Simulation summary

[DFT (r2SCAN)] Sc8RuCu2 (No. 12), (1 1 0) surface plane, 8.9 Å film: average nearest-neighbor distance = 2.583 Å, extent of the slab's atomic coordinates along the surface normal = 8.463 Å, shortest interatomic distance d_min = 2.394 Å
[DFT (r2SCAN)] Ru2CuAl3 (No. 65), (0 1 0) surface plane, 12.5 Å film: average nearest-neighbor distance = 2.524 Å, extent of the slab's atomic coordinates along the surface normal = 10.77 Å, shortest interatomic distance d_min = 2.451 Å
[hybrid DFT (HSE06)] NaAcPo2 (No. 166), (11-20) surface plane, 12.0 Å film: average nearest-neighbor distance = 3.289 Å, extent of the slab's atomic coordinates along the surface normal = 9.898 Å, shortest interatomic distance d_min = 3.203 Å
[DFT (r2SCAN)] RhNiSi4 (No. 166), (11-20) surface plane, 7.8 Å film: average nearest-neighbor distance = 2.358 Å, extent of the slab's atomic coordinates along the surface normal = 6.069 Å, shortest interatomic distance d_min = 2.306 Å
[DFT (PBEsol)] VRu, (110) film, about 8 Å thick, with Fe for the outermost Ru (remark: doubtful): average nearest-neighbor distance = 2.416 Å, distance between the outermost atomic planes = 6.250 Å, distance from a substituent to the closest unsubstituted atom of the slab = 2.271 Å
[DFT (r2SCAN)] CaIn2Ga2 (No. 139), (1 0 0) surface plane, 9.1 Å film: average nearest-neighbor distance = 2.782 Å, extent of the slab's atomic coordinates along the surface normal = 7.343 Å, shortest interatomic distance d_min = 2.494 Å
[DFT (r2SCAN)] Ca3Ga2Ge2 (No. 71), (0 1 0) surface plane, 6.7 Å film: average nearest-neighbor distance = 2.729 Å, extent of the slab's atomic coordinates along the surface normal = 5.052 Å, shortest interatomic distance d_min = 2.438 Å
[DFT (PBEsol)] SrAgVTe3 (No. 11), (0 1 0) surface plane, 4.2 Å film: average nearest-neighbor distance = 2.745 Å, extent of the slab's atomic coordinates along the surface normal = 3.422 Å, shortest interatomic distance d_min = 2.598 Å
[DFT (PBEsol)] Ir4Co, (0001)-oriented film, about 11 Å thick ({111} on the underlying cubic axes), with Pt for the outermost Ir: average nearest-neighbor distance = 2.586 Å, distance between the outermost atomic planes = 8.614 Å, distance from a substituent to the closest unsubstituted atom of the slab = 2.788 Å
[DFT (PBEsol)] CaFeNiAs2, (100)-oriented film, about 8 Å thick, with P for the outermost As: average nearest-neighbor distance = 2.353 Å, distance between the outermost atomic planes = 6.554 Å, distance from a substituent to the closest unsubstituted atom of the slab = 2.103 Å
[DFT (PBEsol)] iron monoboride (No. 62), (0 0 1) surface plane, 5.9 Å film: average nearest-neighbor distance = 1.889 Å, extent of the slab's atomic coordinates along the surface normal = 4.884 Å, shortest interatomic distance d_min = 1.678 Å
[DFT (PBEsol)] Ru4Ni3, (100)-oriented film, about 8 Å thick ({221} on the underlying cubic axes), with Ir for the outermost Ru: average nearest-neighbor distance = 2.484 Å, distance between the outermost atomic planes = 7.685 Å, distance from a substituent to the closest unsubstituted atom of the slab = 2.448 Å